Calculated properties

Calculations on triclinic Tl₂InVF₆ (P1̄) with r2SCAN+U shifted to the HSE06 gap yield an onset of direct absorption at 1 per μm of 4.05 eV, a calculated onset above band gap of 0.74 eV, an onset of direct absorption at 10 per μm of 5.14 eV, a direct absorption at 589 nm of 0.00 per μm and an efficiency of an ideal solar cell 0.5 μm thick by direct absorption of 0.4 %.
With DFT-r2SCAN, we obtain for cubic YbH₂ (Fm3̄m) a shear modulus of 46.7 GPa, a Young's modulus of 110 GPa, a Poisson ratio of 0.18, a density of 8.19 g/cm³, a hydrostatic bulk modulus of 57.3 GPa and a universal anisotropy index of 0.06. When YbH2 (orthorhombic Pnma) is measured, the bulk modulus is 40.2 GPa (Murnaghan equation of state, high-pressure XRD). When YbH2 (α) is measured, the density is 8.09 g/cm³ (X-ray).
With DFT-r2SCAN, we obtain for hexagonal CaRh₃Ge₂ (P6/mmm) a volume of 17 Å³ per atom.
Calculations on tetragonal YPt₆In (P4/mmm) with DFT-r2SCAN yield a reflectance (450 nm) of 64 %, a reflectance (550 nm) of 58 %, a reflectance (633 nm) of 56 % and a reflectance (650 nm) of 56 %.
With r2SCAN+rVV10, we obtain for Nb2PtTe6 (C2/m) an elastic constant (C11) of 40.7 GPa, an elastic constant (C12) of 12.7 GPa, an elastic constant (C13) of 17.8 GPa, an elastic constant (C22) of 94.5 GPa, an elastic constant (C23) of 20.7 GPa and an elastic constant (C33) of 98.2 GPa.
With DFT-r2SCAN, we obtain for rhombohedral SrIrCuGa (R3m) a states at Fermi level with spin-orbit coupling of 0.52 per eV per atom.
With DFT-HSE06, we obtain for monoclinic SrCe(PO₄)₂ (C2/m) a calculated band gap of 3.1 eV.
With DFT-r2SCAN, we obtain for monoclinic V₅W₅Mo₂ (C2/m) a width of hyperbolic range of 0.00 eV and a mean interband ε2 from 800 to 2500 nm of 41.
Calculations on orthorhombic MnAuZn₃ (Cmcm) with DFT-r2SCAN yield a states at Fermi level with spin-orbit coupling of 0.34 per eV per atom.
Calculations on rhombohedral Bi₂TeS₂ (R3m) with GW (G0W0@r2SCAN) yield a calculated least direct gap of 1.17 eV, a quasiparticle weight at valence top of 0.76 and a quasiparticle weight at conduction bottom of 0.79.
Calculations on tetragonal Ti₂TaCo₃ (P4/mmm) with DFT-r2SCAN yield a plasma frequency of 3.78 eV, a rms Fermi velocity of 3.42 ×10⁵ m/s, a resistivity times mean free path of 14.0 ×10⁻¹⁶ Ω m², a lowest plasma frequency of 3.51 eV, a highest plasma frequency of 3.91 eV and a resistivity times mean free path along best axis of 13.7 ×10⁻¹⁶ Ω m².
With DFT-r2SCAN, we obtain for rhombohedral La₄PtAgAu₂ (R3̄m) an interband ε2 (0.5 eV) of 48, an interband ε2 (0.75 eV) of 33, an interband ε2 (1 eV) of 27, an interband ε2 (1.25 eV) of 18, an interband ε2 (1.5 eV) of 15 and an interband ε2 (2 eV) of 15.